Computed values

Formula; Space group; Functional; Remark; Result
Heusler Ru2TiGa; -; DFT-r2SCAN; -; "Bader partial charge averaged over Ru sites -0.88 e; Bader partial charge averaged over Ti sites 1.46 e; Bader partial charge averaged over Ga sites 0.30 e"
tetragonal Y2AgZn3Ga4; P-4m2, #115; DFT-r2SCAN; -; "electric field gradient V_zz at Y 4.03 ×10²¹ V/m²; η of the EFG at Y 0.12; electric field gradient V_zz at Ag -3.29 ×10²¹ V/m²; η of the EFG at Ag 0.00"
tetragonal CrRu4Ga3; I4/mmm, #139; DFT-r2SCAN; -; "maximum ρλ over the transport axes 13.2 ×10⁻¹⁶ Ω m²; transport spin polarization P_t -24 %"
tetragonal Sc2Ni2Ag; P4/mbm, #127; DFT-r2SCAN; metallic, and in good metals electrons carry most of the heat; "bulk modulus divided by modulus of rigidity 2.78; speed of longitudinal sound waves 5.00 km/s; sound velocity v_T (shear mode) 2.46 km/s; mean sound speed 2.77 km/s; Debye temperature 326 K; lower limit of lattice thermal conductivity 0.86 W/m-K"
orthorhombic Y3MoC3; Cmcm, #63; DFT-r2SCAN; -; "electric field gradient V_zz at Mo 20.7 ×10²¹ V/m²; η of the EFG at Mo 0.81; Mo NQCC (absolute value) 11.0 MHz; highest Mo NQR frequency 3.00 MHz"
monoclinic La2Br5; P21/m, #11; r2SCAN+rVV10; -; "hull distance 0.0 meV atom⁻¹; energy of cohesion 4.48 eV/atom; volumetric mass density 5.02 g/cm^3"
Rb2AuF6; C2/m; DFT-r2SCAN; -; magnetic moment per atom 0.0 μB/atom
orthorhombic YAu2Al5; Immm, #71; DFT-r2SCAN; -; cell volume per atom 18 Å³/atom
tetragonal Rb4ScSbCl12; P4/mmm, #123; r2SCAN+rVV10; -; in-plane (ab) hole effective mass 1.1 m0
orthorhombic W5Mn; Cmmm, #65; DFT-r2SCAN; -; "Bader partial charge averaged over W sites -0.05 e; Bader partial charge averaged over Mn sites 0.24 e"
orthorhombic Tl2CaO4; Cmcm, #63; r2SCAN shifted to the HSE06 gap; -; "refractive index extrapolated to infinite wavelength 2.34; optical permittivity ε_opt 5.49; optical constant n at 589 nm 2.65; long-wavelength birefringence 0.080; Δn(589 nm) 0.233; direct absorption edge (α = 1 μm⁻¹) 2.01 eV"
Cs5ClF4; C2/m; DFT-HSE06; -; "theoretical smallest direct gap 6.68 eV; theoretical energy gap including spin-orbit interaction 6.66 eV"
triclinic Ag2PbNpCl8; P-1, #2; r2SCAN+U; -; "Np 5f orbital occupancy per atom 3.8; Np 5f-band center vs. VBM (occupied states) -1.89 eV; Cl 3p orbital occupancy per atom 5.4; Cl 3p-band center vs. VBM (occupied states) -2.77 eV"
orthorhombic Hf6CoPt2; Amm2, #38; DFT-r2SCAN; -; "Im ε_inter at ħω = 3 eV 14; Im ε_inter at ħω = 5 eV 10"
orthorhombic Ca2CoB10; Pbam, #55; DFT-r2SCAN; -; cell volume per atom 10 Å³/atom
monoclinic Ca2Mg3Au2Al; Cm, #8; DFT-r2SCAN; -; "average QTAIM atomic volume of Ca 15.5 Å3; average QTAIM atomic volume of Mg 12.7 Å3; average QTAIM atomic volume of Au 45.6 Å3; average QTAIM atomic volume of Al 22.8 Å3"
Sr4PtO6; R-3c; DFT-r2SCAN; -; valence-band separation E_v1 − E_v2 0.02 eV
rhombohedral Y5Sc3As8; R-3m, #166; DFT-r2SCAN; -; cell volume per atom 23 Å³/atom
BaLa2Au6; P6/mmm; DFT-r2SCAN; metallic, and in good metals electrons carry most of the heat; "bulk modulus divided by modulus of rigidity 4.76; speed of longitudinal sound waves 2.82 km/s; sound velocity v_T (shear mode) 1.14 km/s; mean sound speed 1.30 km/s; Debye temperature 131 K; lower limit of lattice thermal conductivity 0.33 W/m-K"
monoclinic C7H8Cl2O4; C2, #5; r2SCAN+rVV10; -; "C–H nearest-neighbor distance 1.09 Å; C–O nearest-neighbor distance 1.18 Å; C–Cl nearest-neighbor distance 1.79 Å"
orthorhombic CrNiPt3; Cmcm, #63; DFT-r2SCAN; -; "density of states at the Fermi energy including spin-orbit interaction 0.89 per eV per atom; SOC-corrected cohesive energy 4.96 eV/atom"
tetragonal Ti5MnAl2; I4/mmm, #139; DFT-r2SCAN; metallic, and in good metals electrons carry most of the heat; "bulk modulus divided by modulus of rigidity 1.91; speed of longitudinal sound waves 6.05 km/s; sound velocity v_T (shear mode) 3.36 km/s; mean sound speed 3.74 km/s; Debye temperature 444 K; lower limit of lattice thermal conductivity 1.1 W/m-K"
tetragonal MnRhPdGe; I-4m2, #119; DFT-r2SCAN; -; maximum ρλ over the transport axes 44.0 ×10⁻¹⁶ Ω m²
Sr2Au3Al5; Ibam; DFT-r2SCAN; -; "reflectance (λ = 450 nm) 48 %; reflectance (λ = 550 nm) 62 %; reflectance (λ = 633 nm) 62 %; reflectance (λ = 650 nm) 63 %"
Li2FeCrO4; P-1; DFT-HSE06; -; theoretical smallest direct gap 2.98 eV
SrCaCuO3; Imm2; r2SCAN shifted to the HSE06 gap; -; "a-axis refractive index at 589 nm 1.88; b-axis refractive index at 589 nm 2.76; index of refraction along c at a wavelength of 589 nm 2.03"
tetragonal LaCrFeC2; I-4m2, #119; DFT-r2SCAN; -; "L* value 74; color coordinate a* 3; CIELAB yellow-blue coordinate b* 5; C* 5"
MgAg4Sb; C2/m; DFT-r2SCAN; -; "real part of the dielectric constant at a wavelength of 633 nm -16; imaginary part of the dielectric function at 633 nm 21"
monoclinic C6H15ClN2O; P21, #4; r2SCAN+rVV10 shifted to the HSE06 gap; -; "589 nm index of refraction with vibration direction nearly normal to (001) 1.56; refractive index n at 8° from [100] (λ = 589 nm) 1.62; b-axis refractive index at 589 nm 1.62"
tetragonal CePtAl5; P4/mmm, #123; DFT-r2SCAN; -; "real part of the dielectric constant at a wavelength of 633 nm -0.80; imaginary part of the dielectric function at 633 nm 22"
monoclinic Ti4IrS8; C2/m, #12; DFT-r2SCAN; -; "Ti–S nearest-neighbor distance 2.37 Å; Ir–S nearest-neighbor distance 2.39 Å"
tetragonal Nb8W; I4/mmm, #139; DFT-r2SCAN; -; "Nb 4d orbital occupancy per atom 4.2; occupied Nb 4d band centre relative to E_F -1.70 eV; W 5d orbital occupancy per atom 4.9; occupied W 5d band centre relative to E_F -1.97 eV"